Calculated properties

Formula, Symmetry, Case, Theory, Remark, Result
monoclinic NbW3Te8, No. 6, "neutral tellurium vacancy defect (site 3 of 8), cell size N_atoms = 24", optB88-vdW, -, density of electronic states g(E) within roughly 0.4 eV on either side of the Fermi level 0.420 states/eV per atom
orthorhombic PtSn4(110) surface, No. 68, film 11.2 angstroms in thickness, LDA, doubtful: it includes the strain energy of another functional's geometry, surface energy γ 0.8 J/m2
portlandite (CaH2O2), -, "nanosheet, N = 2 layers", PBE0@PBE, -, ionization potential (IP) 6.6 eV
trigonal Na2TeO, No. 157, "nitrogen incorporated on the oxygen sublattice (next to 3 Na and 1 Te), x_N = 16.7%", PBEsol, "doubtful: the moment doesn't fit the electron count, so bands are partly filled on this k-mesh", total magnetic moment per cell 1.11 μB; maximum spin magnetic moment on a single atom 0.247 μB